First-principles data

Within BEEF-vdW, the (010) facet of Ta-W compound Ta5W in Cmmm (6.9 Å film) (remark: doubtful: it includes the strain energy of another functional's geometry) is found to have a surface energy σ of 2.6 J m-2.

The (100) facet of cerium cobalt antimonide CeCoSb2 in P4/nmm (8.6 Å film) was studied in DFT (LDA), where its WF equals 4.1 eV.

Within DFT-PBEsol, a substitutional Au impurity at the Co site in CoIrMn2Ti2Ge2 in P-4m2 (1 in 4) is found to have a substitution energy of 2.0 eV.

Neutral Au on the Sb site in gold gallium antimonide Au2Ga2Sb in P63/mmc (30-atom cell) was studied in r2SCAN+SOC, where its density of states N(E) averaged over approximately E_F ± 0.4 eV equals 0.333 states/eV per atom.

P substituting for S (next to 4 Cd) in MgCd4S2Se3 in Cm (1 in 6) was studied in DFT-HSE06, where its calculated maximum gap around the Fermi energy equals 1.657 eV and its calculated energy separation between the highest filled and lowest empty states equals 0.000 eV.

the cesium magnesium silver selenide CsMgAgSe2 in C2/m was studied in DFT-PBEsol, where its calculated maximum gap around the Fermi energy equals 2.161 eV and its calculated energy separation between the highest filled and lowest empty states equals 2.161 eV.

The (10-10) facet of Sc-Rh-Pd-Ag compound Sc4RhPd2Ag in R-3m (6.7 Å film) was studied in optB88-vdW, where its calculated energy gap equals 0.0 eV.

Within DFT-HSE06, a neutral La vacancy (18-fold site) in LaPdNi3B in P6/mmm (36-atom cell, from the pure elements) (remark: doubtful: it includes the strain energy of another functional's geometry) is found to have an E_form of 2.6 eV.